Crystal; Symmetry; Theory; Result
Pr₂Zn₅Pb; Cmcm, No. 63; r²SCAN; "elastic tensor component C11 140 GPa; elastic tensor component C12 35.5 GPa; elastic tensor component C13 48.3 GPa; elastic tensor component C22 140 GPa; elastic tensor component C23 30.2 GPa; elastic tensor component C33 145 GPa"
Cs₃Sn₂I₂Br₅; I4/mmm, No. 139; r²SCAN+rVV10; "V_zz(Sn) -1.87 ×10²¹ V/m²; Sn quadrupolar asymmetry parameter η_Q 0.00; V_zz(I) 19.3 ×10²¹ V/m²; I quadrupolar asymmetry parameter η_Q 0.00; magnitude of the I quadrupole coupling constant 321 MHz; highest zero-field quadrupole resonance frequency of the I nuclei 96.3 MHz"